DFT results

compound	space group	functional	remark	net spin moment [Bohr magnetons per atom]	lab value
Ho4HgS2	Cmcm	r2SCAN meta-GGA	4f moments left out	0.0	-
trigonal LiVF6	P-31c	r2SCAN+U+rVV10	-	0.0	-
trigonal PbCdTeO6	P321	r2SCAN meta-GGA	-	0.0	-
rhombohedral La4Ru11Rh4GeAs48	R-3	r2SCAN meta-GGA	-	0.0	-
tetragonal CdZnMn2Te4	I-42m	r2SCAN+rVV10	-	0.0	-
hexagonal Sc3In	P63/mmc	r2SCAN meta-GGA	-	0.5	saturation moment per atom = 0.03 μB
monoclinic MgGa2O4 (magnesium gallate)	P2/c	HSE06 hybrid DFT	-	0.0	-
monoclinic Sr11GdBi11Cu12MgS36	Pm	r2SCAN meta-GGA	the magnetic order is undecided	0.1	-